| Crystal | System | Functional | Smallest distance between an oxygen atom and any molybdenum atom [angstrom] | net Bader charge of the O solute atom [e] | Increase in normal expansion over the pure, solute-free grain boundary [angstrom] |
|---|---|---|---|---|---|
| O at the Σ9 (221)[1-10] symmetric tilt grain boundary in bcc Mo | interstitial, 3.36 solute atoms per nm² | r²SCAN | 2.03 | -1.23 | 0.17 |